First-principles data

- trigonal CaAg2S2 (P-3m1, no. 164): r2SCAN meta-GGA nearest-neighbour Ag–S distance 2.64 Å, nearest-neighbour Ca–S distance 2.86 Å
- tetragonal SrPd2GeSi (P4/nmm, no. 129): r2SCAN meta-GGA nearest-neighbour Pd–Si distance 2.47 Å, nearest-neighbour Pd–Ge distance 2.58 Å, nearest-neighbour Sr–Pd distance 3.28 Å
- monoclinic AgZn2In2 (C2/c, no. 15): r2SCAN meta-GGA distance between nearest zinc atoms 2.56 Å, nearest-neighbour Ag–Zn distance 2.73 Å, nearest-neighbour Zn–In distance 2.80 Å
- BaYB12 (P4/mmm): r2SCAN meta-GGA distance between nearest boron atoms 1.63 Å, nearest-neighbour Y–B distance 3.03 Å, nearest-neighbour Ba–B distance 3.08 Å
- tetragonal MgCo4Zn8 (I4/mmm, no. 139): r2SCAN meta-GGA distance between nearest cobalt atoms 2.45 Å, nearest-neighbour Co–Zn distance 2.47 Å, nearest-neighbour Mg–Zn distance 2.80 Å
- orthorhombic Y3Ag2Ga9 (Immm, no. 71): r2SCAN meta-GGA distance between nearest gallium atoms 2.50 Å, nearest-neighbour Ag–Ga distance 2.59 Å, nearest-neighbour Y–Ga distance 3.10 Å
- monoclinic Ba3TiNb4O15 (Pc, no. 7): r2SCAN meta-GGA nearest-neighbour Ti–O distance 1.78 Å, nearest-neighbour Nb–O distance 1.84 Å, nearest-neighbour Ba–O distance 2.73 Å
- monoclinic La2CuIrO6 (P2_1/m, no. 11): r²SCAN+U nearest-neighbour Cu–O distance 1.94 Å, nearest-neighbour Ir–O distance 2.01 Å, nearest-neighbour La–O distance 2.36 Å
- Hf4AgAuN2 (Amm2): r2SCAN meta-GGA nearest-neighbour Hf–N distance 2.22 Å, nearest-neighbour Ag–Au distance 2.74 Å
- monoclinic LuYSi2O7 (C2, no. 5): r2SCAN meta-GGA nearest-neighbour Si–O distance 1.62 Å, nearest-neighbour Lu–O distance 2.20 Å, nearest-neighbour Y–O distance 2.24 Å
- monoclinic ScZrC (C2/m, no. 12): r2SCAN meta-GGA nearest-neighbour Zr–C distance 2.27 Å, nearest-neighbour Sc–C distance 2.29 Å
- triclinic LiC5H3O2N4·2H2O (P1, no. 1): r²SCAN+rVV10 nearest-neighbour O–H distance 0.98 Å, nearest-neighbour N–H distance 1.03 Å, nearest-neighbour C–H distance 1.08 Å, nearest-neighbour C–O distance 1.25 Å, nearest-neighbour C–N distance 1.31 Å, nearest-neighbour Li–O distance 1.88 Å
- monoclinic LiCa2RuO6 (P2_1/c, no. 14): r2SCAN meta-GGA nearest-neighbour Ru–O distance 1.88 Å, nearest-neighbour Li–O distance 2.02 Å, nearest-neighbour Ca–O distance 2.32 Å
- monoclinic Na3ThTi2Te6 (C2/m, no. 12): r²SCAN+rVV10 nearest-neighbour Ti–Te distance 2.88 Å, nearest-neighbour Na–Te distance 3.09 Å, nearest-neighbour Th–Te distance 3.09 Å
- tetragonal YZn2Sn (P4/mmm, no. 123): r2SCAN meta-GGA nearest-neighbour Y–Sn distance 3.07 Å, distance between nearest zinc atoms 3.07 Å
- tetragonal TaIr3Ga2 (P4/mmm, no. 123): r2SCAN meta-GGA nearest-neighbour Ir–Ga distance 2.60 Å, nearest-neighbour Ta–Ir distance 2.81 Å
- monoclinic Rb2SnCl4F2 (C2/m, no. 12): r²SCAN+rVV10 nearest-neighbour Sn–F distance 1.98 Å, nearest-neighbour Sn–Cl distance 2.44 Å, nearest-neighbour Rb–F distance 2.79 Å
- tetragonal La4YCu5 (P4/mmm, no. 123): r2SCAN meta-GGA nearest-neighbour Y–Cu distance 2.98 Å, nearest-neighbour La–Cu distance 3.14 Å
- CuCd2InSe4 (Cm): r²SCAN+rVV10 nearest-neighbour Cu–Se distance 2.42 Å, nearest-neighbour Cd–Se distance 2.58 Å, nearest-neighbour In–Se distance 2.59 Å
- tetragonal BaAu4Al8Si (I4/mmm, no. 139): r2SCAN meta-GGA nearest-neighbour Au–Al distance 2.60 Å, nearest-neighbour Al–Si distance 2.62 Å, nearest-neighbour Ba–Si distance 3.34 Å
- hexagonal Ca2Cu3Ge (P6_3/mmc, no. 194): r2SCAN meta-GGA nearest-neighbour Cu–Ge distance 2.62 Å, nearest-neighbour Ca–Cu distance 3.02 Å
- orthorhombic Ba4AlGe3 (Pmm2, no. 25): r2SCAN meta-GGA nearest-neighbour Al–Ge distance 2.63 Å, distance between nearest germanium atoms 2.66 Å, nearest-neighbour Ba–Ge distance 3.46 Å, nearest-neighbour Ba–Al distance 3.52 Å
- tetragonal Ba2LaAu (P4mm, no. 99): r2SCAN meta-GGA nearest-neighbour La–Au distance 3.12 Å, nearest-neighbour Ba–La distance 3.56 Å, distance between nearest barium atoms 3.98 Å
- triclinic Ti2ON2 (P1, no. 1): r2SCAN meta-GGA nearest-neighbour Ti–N distance 1.90 Å, nearest-neighbour Ti–O distance 1.97 Å
- orthorhombic Sr3CrN4 (Pmn2_1, no. 31): r2SCAN meta-GGA nearest-neighbour Cr–N distance 1.71 Å, nearest-neighbour Sr–N distance 2.34 Å
- orthorhombic CaAg2SnSe4 (I222, no. 23): r²SCAN+rVV10 nearest-neighbour Sn–Se distance 2.54 Å, nearest-neighbour Ag–Se distance 2.56 Å, nearest-neighbour Ca–Se distance 3.00 Å
- tetragonal Ta2Ru5AlB2 (P4/mbm, no. 127): r2SCAN meta-GGA nearest-neighbour Ru–B distance 2.16 Å, nearest-neighbour Ru–Al distance 2.56 Å, nearest-neighbour Ta–B distance 2.58 Å
- monoclinic C13H9NO2 (P2_1, no. 4): r²SCAN+rVV10 nearest-neighbour C–H distance 1.08 Å, nearest-neighbour C–O distance 1.22 Å, distance between nearest carbon atoms 1.35 Å, nearest-neighbour C–N distance 1.36 Å
- tetragonal TiCo2Zn (P4/mmm, no. 123): r2SCAN meta-GGA nearest-neighbour Co–Zn distance 2.53 Å, nearest-neighbour Ti–Co distance 2.53 Å
- monoclinic CaAl4Si2O11 (Cc, no. 9): r2SCAN meta-GGA nearest-neighbour Al–O distance 1.72 Å, nearest-neighbour Si–O distance 1.75 Å, nearest-neighbour Ca–O distance 2.57 Å
- monoclinic Sc4Ti2In3N3 (C2/c, no. 15): r2SCAN meta-GGA nearest-neighbour Ti–N distance 2.10 Å, nearest-neighbour Sc–N distance 2.21 Å, distance between nearest indium atoms 3.03 Å
- orthorhombic MgAgZn (Imma, no. 74): r2SCAN meta-GGA distance between nearest zinc atoms 2.57 Å, nearest-neighbour Ag–Zn distance 2.64 Å, nearest-neighbour Mg–Ag distance 3.05 Å